Simulation summary

gallium(II) sulfide (space group P-3m1) by DFT (r2SCAN) -> energy of formation -0.77 eV/atom; vs expt.: GaS (P63/mmc): formation enthalpy = -50 kcal/mol (298 K)
Ba4Al4Ge3Si (space group Pmm2) by r²SCAN+rVV10 -> energy of formation -0.47 eV/atom
magnesium selenate (space group Cmcm) by HSEsol -> energy of formation -1.54 eV/atom; vs expt.: MgSeO4 (phase not stated): formation enthalpy = -968.51 kJ/mol (298 K)
Sc2TcH6 (space group Fm-3m) by DFT (r2SCAN) -> energy of formation -0.56 eV/atom
Cs4NiPdSbP3 (space group Amm2) by DFT (r2SCAN) -> energy of formation -0.61 eV/atom
Li2CuSi2 (space group I41/amd) by DFT (r2SCAN) -> energy of formation 0.03 eV/atom
TlAlO3 (space group Pnma) by DFT (r2SCAN) -> energy of formation -2.00 eV/atom
VFeRuAl (space group F-43m) by DFT (r2SCAN) -> energy of formation -0.47 eV/atom